Relaxed structures from a DFT study of Sn on Zn's site at the threading edge (a-type) dislocation in ZnO (P63mc)

They can include metastable forms and reference structures, such as a clean host or a free molecule. Learned potentials proposed many of the starting structures, and made any amorphous part.

The defect in the dipole's cell (O340SnZn339), relaxed in r2SCAN:
680
Lattice="27.3351 0 0 1.646 28.0585 -0.0001 0 0 10.4225" pbc="T T T"
Zn 22.672 17.161 0
Zn 15.449 20.275 0.002
Zn 23.95 20.261 0.008
Zn 27.016 20.421 -0.001
Zn 19.674 25.52 0.008
Zn 23.091 25.589 -0.001
O 8.903 9.002 1.936
O 3.188 9.052 1.932
O 6.054 9.313 1.887
O 1.496 11.84 1.946
O 10.594 11.812 1.949
O 4.494 12.085 1.929
O 7.619 12.069 1.929
O 9.167 14.849 1.949
O 2.932 14.862 1.949
O 6.054 14.931 1.947
O 19.706 16.908 1.93
O 16.336 0.202 1.989
O 19.719 0.174 1.989
O 12.933 0.342 1.986
O 23.128 0.257 1.984
O 26.58 0.429 1.983
O 2.691 0.613 1.988
O 9.5 0.557 1.989
O 6.095 0.667 1.992
O 18.034 2.895 1.981
O 21.409 2.907 1.979
O 14.659 2.971 1.981
O 24.816 3.005 1.979
O 11.25 3.135 1.984
O 0.928 3.186 1.984
O 4.386 3.419 2.001
O 7.806 3.384 1.998
O 19.721 5.628 1.974
O 16.391 5.664 1.975
O 23.062 5.671 1.973
O 13.044 5.78 1.975
O 26.437 5.797 1.973
O 2.535 6.031 1.982
O 9.641 5.989 1.981
O 6.101 6.368 2.013
O 18.124 8.449 1.966
O 21.313 8.449 1.965
O 14.962 8.554 1.965
O 24.483 8.555 1.963
O 11.869 8.743 1.961
O 27.578 8.758 1.958
O 19.714 11.275 1.961
O 16.62 11.357 1.961
O 22.81 11.352 1.96
O 13.584 11.571 1.96
O 25.846 11.573 1.957
O 18.18 14.146 1.952
O 21.24 14.139 1.953
O 15.179 14.398 1.958
O 24.243 14.389 1.957
O 12.181 14.637 1.956
O 27.239 14.648 1.954
O 16.765 17.216 1.957
O 22.647 17.197 1.962
O 13.771 17.466 1.962
O 25.64 17.463 1.962
O 10.732 17.647 1.959
O 1.353 17.651 1.959
O 4.474 17.747 1.958
O 7.62 17.745 1.958
O 18.4 20.071 1.963
O 20.995 20.075 1.975
O 15.478 20.282 1.967
O 23.914 20.265 1.971
O 12.397 20.429 1.964
O 27.004 20.419 1.964
O 2.838 20.517 1.964
O 9.242 20.521 1.964
O 6.043 20.553 1.964
O 17.954 22.8 1.997
O 21.404 22.788 2.005
O 14.429 23.048 1.981
O 24.943 23.01 1.983
O 11.05 23.204 1.976
O 28.348 23.175 1.976
O 4.371 23.266 1.974
O 7.709 23.276 1.974
O 19.674 25.5 2.007
O 16.27 25.602 1.994
O 23.083 25.557 1.996
O 26.546 25.747 1.984
O 12.827 25.823 1.986
O 2.646 25.914 1.982
O 6.042 25.992 1.982
O 9.424 25.963 1.983
Sn 19.676 21.67 2.497
Zn 16.329 2.09 2.6
Zn 19.724 2.06 2.6
Zn 23.134 2.142 2.598
Zn 12.918 2.231 2.599
Zn 26.578 2.312 2.599
Zn 9.479 2.448 2.602
Zn 2.702 2.502 2.603
Zn 6.088 2.557 2.608
Zn 14.692 4.846 2.599
Zn 18.048 4.769 2.6
Zn 21.401 4.782 2.599
Zn 24.775 4.879 2.598
Zn 11.304 5.01 2.599
Zn 0.86 5.057 2.6
Zn 4.342 5.3 2.62
Zn 7.843 5.261 2.62
Zn 16.512 7.526 2.604
Zn 19.719 7.492 2.603
Zn 22.93 7.533 2.602
Zn 13.353 7.626 2.603
Zn 26.098 7.64 2.6
Zn 1.834 7.805 2.598
Zn 10.281 7.779 2.599
Zn 7.356 8.041 2.609
Zn 4.724 8.116 2.639
Zn 18.141 10.302 2.605
Zn 21.286 10.302 2.604
Zn 15.029 10.406 2.603
Zn 24.404 10.408 2.601
Zn 11.996 10.597 2.595
Zn 27.441 10.611 2.593
Zn 9.007 10.845 2.581
Zn 3.086 10.892 2.583
Zn 6.052 11.115 2.572
Zn 19.708 13.115 2.603
Zn 16.595 13.198 2.601
Zn 22.826 13.193 2.601
Zn 13.588 13.425 2.594
Zn 25.84 13.426 2.593
Zn 1.498 13.688 2.589
Zn 10.592 13.662 2.589
Zn 4.515 13.916 2.592
Zn 7.584 13.9 2.592
Zn 18.13 15.965 2.603
Zn 21.274 15.956 2.606
Zn 15.164 16.246 2.595
Zn 24.253 16.236 2.595
Zn 12.179 16.491 2.595
Zn 27.239 16.5 2.595
Zn 2.946 16.708 2.597
Zn 9.143 16.696 2.597
Zn 6.047 16.777 2.598
Zn 19.699 18.673 2.583
Zn 16.815 19.041 2.618
Zn 22.576 19.022 2.614
Zn 13.87 19.321 2.598
Zn 25.529 19.316 2.6
Zn 1.285 19.508 2.596
Zn 10.789 19.503 2.596
Zn 4.451 19.604 2.596
Zn 7.634 19.602 2.596
Zn 23.313 22.045 2.599
Zn 16.049 22.069 2.596
Zn 12.694 22.276 2.587
Zn 26.693 22.265 2.587
Zn 2.714 22.379 2.591
Zn 6.042 22.418 2.593
Zn 9.362 22.383 2.592
Zn 17.942 24.736 2.615
Zn 21.397 24.72 2.619
Zn 14.489 24.926 2.601
Zn 24.867 24.886 2.602
Zn 28.305 25.049 2.596
Zn 4.362 25.138 2.598
Zn 7.726 25.148 2.599
Zn 11.09 25.077 2.598
Zn 19.666 27.407 2.605
Zn 16.247 27.506 2.6
Zn 23.09 27.459 2.6
Zn 26.541 27.631 2.599
Zn 12.813 27.711 2.599
Zn 2.655 27.798 2.599
Zn 9.418 27.845 2.602
Zn 6.05 27.873 2.603
O 4.716 7.998 4.549
O 7.373 7.977 4.539
O 9.005 10.837 4.543
O 3.092 10.875 4.541
O 6.05 11.099 4.518
O 4.522 13.902 4.547
O 7.577 13.887 4.547
O 19.708 18.75 4.52
O 16.331 2.102 4.589
O 19.722 2.073 4.588
O 12.92 2.248 4.589
O 23.131 2.162 4.586
O 26.576 2.334 4.587
O 2.7 2.512 4.596
O 9.479 2.458 4.596
O 6.088 2.559 4.601
O 18.049 4.784 4.58
O 21.398 4.798 4.579
O 14.696 4.859 4.581
O 24.771 4.898 4.579
O 11.306 5.023 4.585
O 0.857 5.072 4.585
O 4.347 5.289 4.608
O 7.835 5.261 4.605
O 16.515 7.533 4.571
O 19.718 7.502 4.571
O 22.926 7.541 4.568
O 13.358 7.628 4.567
O 26.094 7.644 4.564
O 1.831 7.797 4.556
O 10.289 7.77 4.559
O 18.14 10.305 4.568
O 21.286 10.305 4.567
O 15.028 10.404 4.566
O 24.405 10.405 4.565
O 11.993 10.586 4.562
O 27.446 10.6 4.558
O 19.707 13.12 4.563
O 16.593 13.2 4.563
O 22.829 13.193 4.563
O 13.578 13.413 4.562
O 25.854 13.412 4.56
O 1.511 13.674 4.555
O 10.583 13.651 4.557
O 18.141 15.982 4.556
O 21.266 15.972 4.559
O 15.16 16.236 4.561
O 24.268 16.217 4.56
O 12.174 16.479 4.565
O 27.248 16.487 4.564
O 2.953 16.697 4.561
O 9.137 16.685 4.562
O 6.047 16.768 4.56
O 16.847 19.043 4.567
O 22.587 19.001 4.562
O 13.885 19.309 4.571
O 25.527 19.304 4.572
O 1.286 19.498 4.57
O 10.793 19.493 4.57
O 4.451 19.599 4.569
O 7.634 19.596 4.569
O 19.622 21.698 4.564
O 23.272 22.042 4.602
O 16.085 22.072 4.596
O 12.697 22.273 4.584
O 26.689 22.265 4.585
O 2.713 22.383 4.58
O 6.042 22.422 4.579
O 9.362 22.385 4.58
O 17.94 24.685 4.613
O 21.395 24.654 4.618
O 14.494 24.931 4.596
O 24.859 24.891 4.597
O 11.092 25.087 4.588
O 28.301 25.064 4.588
O 4.361 25.152 4.585
O 7.726 25.16 4.586
O 19.667 27.394 4.601
O 16.25 27.516 4.595
O 23.085 27.467 4.594
O 12.815 27.726 4.592
O 26.537 27.652 4.59
O 2.652 27.816 4.59
O 6.049 27.886 4.592
O 9.419 27.856 4.592
Zn 6.084 6.398 5.129
Zn 16.338 0.222 5.21
Zn 19.715 0.195 5.21
Zn 23.127 0.283 5.205
Zn 12.931 0.365 5.205
Zn 26.58 0.454 5.204
Zn 2.691 0.627 5.205
Zn 9.498 0.572 5.205
Zn 6.095 0.673 5.207
Zn 18.034 2.913 5.204
Zn 21.407 2.925 5.202
Zn 14.659 2.987 5.202
Zn 24.815 3.026 5.199
Zn 0.929 3.204 5.199
Zn 11.248 3.151 5.199
Zn 4.388 3.414 5.202
Zn 7.803 3.387 5.201
Zn 19.721 5.636 5.199
Zn 16.389 5.671 5.197
Zn 23.064 5.678 5.194
Zn 13.036 5.784 5.187
Zn 26.445 5.803 5.183
Zn 2.554 6.04 5.166
Zn 9.621 5.996 5.168
Zn 18.125 8.446 5.204
Zn 21.313 8.445 5.203
Zn 14.963 8.546 5.203
Zn 24.483 8.547 5.2
Zn 11.872 8.729 5.199
Zn 27.578 8.745 5.197
Zn 3.198 9.037 5.187
Zn 8.904 8.992 5.186
Zn 6.056 9.292 5.155
Zn 16.615 11.349 5.208
Zn 19.713 11.269 5.21
Zn 22.815 11.342 5.207
Zn 13.577 11.557 5.201
Zn 25.856 11.556 5.2
Zn 1.504 11.824 5.192
Zn 10.589 11.798 5.194
Zn 4.499 12.07 5.186
Zn 7.613 12.053 5.186
Zn 18.174 14.14 5.21
Zn 21.246 14.13 5.212
Zn 15.162 14.381 5.202
Zn 24.265 14.365 5.203
Zn 12.167 14.622 5.199
Zn 27.256 14.631 5.198
Zn 9.157 14.838 5.199
Zn 2.943 14.85 5.198
Zn 6.054 14.922 5.198
Zn 19.705 16.926 5.208
Zn 22.686 17.15 5.214
Zn 16.74 17.188 5.21
Zn 25.662 17.447 5.207
Zn 13.755 17.451 5.206
Zn 1.365 17.643 5.206
Zn 10.722 17.638 5.206
Zn 4.478 17.744 5.205
Zn 7.617 17.741 5.205
Zn 15.458 20.273 5.223
Zn 23.95 20.255 5.227
Zn 12.394 20.425 5.211
Zn 27.016 20.419 5.212
Zn 2.841 20.521 5.208
Zn 9.242 20.523 5.208
Zn 6.044 20.558 5.207
Zn 24.959 23.027 5.224
Zn 14.413 23.063 5.22
Zn 11.05 23.215 5.207
Zn 28.349 23.192 5.208
Zn 4.37 23.28 5.206
Zn 7.71 23.288 5.206
Zn 19.672 25.509 5.225
Zn 16.256 25.636 5.217
Zn 23.092 25.59 5.219
Zn 12.823 25.843 5.208
Zn 26.548 25.774 5.21
Zn 2.647 25.935 5.206
Zn 6.042 26.007 5.206
Zn 9.424 25.977 5.206
Zn 21.064 19.877 5.332
Zn 18.381 19.977 5.281
Zn 17.824 22.837 5.28
Zn 21.538 22.811 5.29
O 8.903 9.001 7.147
O 3.188 9.051 7.143
O 6.055 9.313 7.098
O 4.494 12.085 7.14
O 7.619 12.068 7.14
O 16.338 0.205 7.2
O 19.718 0.176 7.2
O 12.935 0.343 7.198
O 23.126 0.256 7.196
O 26.579 0.427 7.194
O 2.691 0.612 7.199
O 9.501 0.556 7.2
O 6.095 0.666 7.203
O 18.034 2.897 7.192
O 21.409 2.908 7.19
O 14.659 2.972 7.192
O 24.815 3.005 7.19
O 11.251 3.135 7.196
O 0.927 3.185 7.195
O 4.386 3.419 7.212
O 7.806 3.384 7.209
O 19.721 5.629 7.185
O 16.391 5.666 7.186
O 23.062 5.672 7.184
O 13.044 5.78 7.186
O 26.437 5.797 7.185
O 2.535 6.03 7.193
O 9.641 5.989 7.192
O 6.1 6.368 7.225
O 18.125 8.451 7.178
O 21.313 8.451 7.177
O 14.962 8.555 7.177
O 24.482 8.556 7.174
O 11.869 8.742 7.172
O 27.578 8.757 7.169
O 19.714 11.28 7.172
O 16.621 11.361 7.172
O 22.809 11.356 7.171
O 13.584 11.57 7.171
O 25.847 11.571 7.169
O 1.496 11.838 7.157
O 10.594 11.811 7.16
O 21.238 14.149 7.166
O 18.183 14.158 7.165
O 15.177 14.397 7.169
O 24.247 14.386 7.169
O 12.18 14.636 7.167
O 27.241 14.645 7.165
O 9.166 14.849 7.161
O 2.933 14.861 7.16
O 6.054 14.931 7.159
O 19.708 16.952 7.152
O 16.753 17.211 7.17
O 22.665 17.187 7.172
O 13.766 17.464 7.173
O 25.647 17.459 7.173
O 10.73 17.646 7.17
O 1.356 17.651 7.17
O 4.475 17.747 7.169
O 7.62 17.745 7.169
O 18.387 20.075 7.199
O 21.037 20.055 7.224
O 15.465 20.282 7.18
O 23.932 20.261 7.183
O 12.395 20.427 7.175
O 27.01 20.418 7.175
O 2.84 20.517 7.174
O 9.241 20.521 7.175
O 6.044 20.553 7.175
O 17.92 22.797 7.249
O 14.438 23.041 7.202
O 24.931 23 7.204
O 11.054 23.202 7.189
O 28.344 23.173 7.189
O 4.37 23.265 7.186
O 7.71 23.276 7.186
O 19.674 25.505 7.215
O 16.272 25.608 7.208
O 23.079 25.558 7.209
O 26.541 25.743 7.197
O 12.83 25.821 7.198
O 2.644 25.913 7.193
O 6.042 25.992 7.194
O 9.426 25.961 7.195
O 21.43 22.773 7.253
Zn 16.329 2.091 7.811
Zn 19.724 2.061 7.811
Zn 23.133 2.141 7.809
Zn 12.919 2.231 7.81
Zn 26.577 2.31 7.81
Zn 9.479 2.447 7.814
Zn 2.701 2.501 7.814
Zn 6.088 2.556 7.819
Zn 14.693 4.846 7.81
Zn 18.048 4.771 7.811
Zn 21.401 4.782 7.81
Zn 24.775 4.879 7.809
Zn 11.304 5.01 7.811
Zn 0.859 5.057 7.811
Zn 4.342 5.299 7.831
Zn 7.844 5.26 7.831
Zn 16.513 7.527 7.815
Zn 19.719 7.494 7.814
Zn 22.929 7.534 7.813
Zn 13.354 7.627 7.813
Zn 26.097 7.64 7.811
Zn 1.834 7.804 7.81
Zn 10.281 7.779 7.81
Zn 7.356 8.041 7.82
Zn 18.142 10.305 7.815
Zn 21.286 10.304 7.815
Zn 15.031 10.409 7.814
Zn 24.402 10.409 7.812
Zn 11.996 10.597 7.807
Zn 27.441 10.609 7.804
Zn 9.007 10.845 7.792
Zn 3.086 10.891 7.794
Zn 6.052 11.115 7.783
Zn 19.708 13.121 7.814
Zn 16.599 13.205 7.81
Zn 22.823 13.198 7.811
Zn 13.587 13.424 7.806
Zn 25.843 13.423 7.805
Zn 1.5 13.686 7.801
Zn 10.591 13.661 7.801
Zn 4.516 13.915 7.803
Zn 7.584 13.9 7.803
Zn 18.141 15.985 7.808
Zn 21.267 15.975 7.809
Zn 15.16 16.245 7.81
Zn 24.262 16.23 7.813
Zn 12.176 16.489 7.806
Zn 27.244 16.497 7.806
Zn 2.948 16.707 7.809
Zn 9.141 16.695 7.808
Zn 6.047 16.777 7.809
Zn 19.697 18.745 7.814
Zn 22.583 19.016 7.834
Zn 16.833 19.05 7.812
Zn 13.871 19.32 7.811
Zn 25.535 19.313 7.813
Zn 1.289 19.507 7.808
Zn 10.788 19.502 7.807
Zn 4.452 19.604 7.807
Zn 7.634 19.602 7.807
Zn 19.678 21.666 7.761
Zn 23.254 22.031 7.792
Zn 16.106 22.064 7.789
Zn 12.704 22.273 7.797
Zn 26.682 22.262 7.797
Zn 2.712 22.379 7.802
Zn 6.042 22.418 7.804
Zn 9.364 22.383 7.803
Zn 17.952 24.698 7.811
Zn 21.384 24.677 7.814
Zn 14.496 24.92 7.809
Zn 24.858 24.878 7.811
Zn 28.302 25.047 7.807
Zn 4.362 25.138 7.809
Zn 7.726 25.148 7.81
Zn 11.093 25.076 7.809
Zn 19.666 27.401 7.815
Zn 16.251 27.504 7.812
Zn 23.085 27.454 7.813
Zn 26.538 27.628 7.809
Zn 12.815 27.709 7.81
Zn 2.654 27.797 7.81
Zn 9.419 27.844 7.813
Zn 6.05 27.872 7.814
Zn 4.724 8.115 7.85
O 6.05 11.099 9.729
O 16.33 2.105 9.801
O 19.723 2.076 9.8
O 12.919 2.248 9.801
O 23.132 2.163 9.797
O 26.576 2.334 9.798
O 2.7 2.513 9.807
O 9.478 2.458 9.807
O 6.088 2.559 9.812
O 18.049 4.785 9.792
O 21.399 4.799 9.79
O 14.696 4.86 9.793
O 24.772 4.898 9.79
O 11.306 5.023 9.796
O 0.857 5.072 9.796
O 4.347 5.289 9.819
O 7.835 5.261 9.816
O 16.515 7.532 9.782
O 19.719 7.501 9.782
O 22.927 7.541 9.779
O 13.358 7.628 9.778
O 26.095 7.644 9.775
O 1.831 7.798 9.768
O 10.289 7.77 9.77
O 4.716 7.998 9.76
O 7.373 7.977 9.751
O 18.139 10.304 9.779
O 21.287 10.304 9.778
O 15.026 10.402 9.777
O 24.406 10.404 9.776
O 11.992 10.586 9.773
O 27.446 10.601 9.77
O 9.005 10.836 9.754
O 3.092 10.875 9.753
O 19.708 13.116 9.774
O 16.589 13.195 9.772
O 22.831 13.19 9.773
O 13.576 13.412 9.774
O 25.852 13.414 9.773
O 1.511 13.674 9.766
O 10.582 13.651 9.768
O 4.522 13.902 9.758
O 7.577 13.887 9.759
O 18.135 15.972 9.763
O 21.273 15.963 9.764
O 15.158 16.234 9.777
O 24.261 16.224 9.778
O 12.172 16.478 9.777
O 27.247 16.487 9.776
O 2.952 16.697 9.773
O 9.136 16.685 9.773
O 6.046 16.768 9.772
O 19.7 18.728 9.763
O 16.83 19.04 9.779
O 22.575 19.016 9.795
O 13.876 19.308 9.786
O 25.526 19.305 9.787
O 1.286 19.498 9.782
O 10.789 19.493 9.782
O 4.45 19.599 9.78
O 7.633 19.596 9.78
O 23.267 22.042 9.817
O 16.093 22.066 9.814
O 12.699 22.274 9.796
O 26.688 22.266 9.797
O 2.712 22.384 9.791
O 6.042 22.423 9.79
O 9.362 22.385 9.791
O 17.948 24.694 9.826
O 21.391 24.671 9.828
O 14.496 24.932 9.806
O 24.859 24.895 9.807
O 11.093 25.088 9.799
O 28.301 25.065 9.799
O 4.361 25.152 9.796
O 7.726 25.16 9.797
O 19.667 27.404 9.814
O 16.25 27.517 9.808
O 23.086 27.47 9.808
O 12.815 27.726 9.803
O 26.538 27.653 9.8
O 2.652 27.816 9.801
O 6.049 27.886 9.803
O 9.418 27.857 9.803
O 19.675 21.67 9.914
Zn 6.084 6.398 10.341
Zn 16.336 0.226 10.42
Zn 19.717 0.199 10.42
Zn 23.129 0.284 10.415
Zn 12.931 0.365 10.415
Zn 26.581 0.454 10.415
Zn 2.691 0.627 10.416
Zn 9.498 0.571 10.416
Zn 6.095 0.674 10.418
Zn 18.034 2.914 10.415
Zn 21.409 2.927 10.413
Zn 14.658 2.988 10.413
Zn 24.816 3.026 10.41
Zn 0.929 3.204 10.41
Zn 11.248 3.151 10.41
Zn 4.388 3.414 10.414
Zn 7.803 3.387 10.412
Zn 19.721 5.636 10.41
Zn 16.389 5.67 10.408
Zn 23.064 5.678 10.405
Zn 13.036 5.784 10.398
Zn 26.445 5.803 10.394
Zn 2.554 6.04 10.377
Zn 9.621 5.996 10.38
Zn 18.125 8.445 10.416
Zn 21.314 8.445 10.414
Zn 14.963 8.545 10.414
Zn 24.483 8.547 10.411
Zn 11.872 8.729 10.41
Zn 27.578 8.746 10.408
Zn 3.198 9.037 10.398
Zn 8.904 8.992 10.397
Zn 6.056 9.292 10.366
Zn 16.613 11.346 10.418
Zn 19.713 11.266 10.421
Zn 22.816 11.34 10.418
Zn 13.576 11.556 10.412
Zn 25.855 11.558 10.411
Zn 1.504 11.824 10.403
Zn 10.588 11.798 10.405
Zn 4.499 12.07 10.398
Zn 7.612 12.053 10.397
Zn 18.172 14.133 10.419
Zn 21.247 14.125 10.421
Zn 15.161 14.378 10.412
Zn 24.262 14.368 10.413
Zn 12.166 14.621 10.41
Zn 27.256 14.631 10.409
Zn 9.156 14.837 10.41
Zn 2.942 14.85 10.409
Zn 6.054 14.922 10.409
Zn 19.706 16.905 10.404
Zn 16.743 17.186 10.415
Zn 25.66 17.447 10.417
Zn 13.753 17.45 10.416
Zn 1.364 17.643 10.417
Zn 10.721 17.638 10.418
Zn 4.478 17.744 10.417
Zn 7.616 17.741 10.417
Zn 18.371 20 10.395
Zn 21.035 19.977 10.415
Zn 12.388 20.428 10.421
Zn 2.841 20.522 10.419
Zn 9.239 20.524 10.419
Zn 6.043 20.558 10.419
Zn 17.867 22.82 10.369
Zn 21.489 22.799 10.373
Zn 24.951 23.028 10.418
Zn 14.421 23.062 10.415
Zn 11.05 23.216 10.416
Zn 28.348 23.193 10.417
Zn 4.37 23.28 10.416
Zn 7.71 23.289 10.416
Zn 16.26 25.633 10.42
Zn 12.824 25.843 10.417
Zn 26.548 25.774 10.419
Zn 2.647 25.936 10.417
Zn 6.042 26.007 10.417
Zn 9.424 25.977 10.417
